| Formula | Functional | Remark | d_min(adatom–Pd) at the saddle point of the lowest-energy hopping path [Å] | Δz from the clean surface's topmost atom, at the saddle point of the hop with the lowest activation energy [Å] | QTAIM (Bader) charge at the saddle point of the lowest-barrier hop [e] | Unsigned Hirshfeld spin moment of the adatom in the transition state for the easiest hop [μ_B] |
|---|---|---|---|---|---|---|
| one adsorbed Bi atom on an Pd(100) substrate | PBEsol | - | 2.53 | 2.00 | 0.56 | 0.00 |
| individual tungsten adatom on a two-monolayer pseudomorphic palladium film on Mo(110) | r²SCAN+rVV10 | a lower site may have been missed; the added element's arrangement is assumed | 2.30 | 0.70 | 1.02 | 0.80 |
| a single Co adatom on one layer of pseudomorphic Pd on Cu(100) | r²SCAN+rVV10 | probably depends on the cell's size; the added element's arrangement is assumed | 2.40 | 1.72 | 0.52 | 2.52 |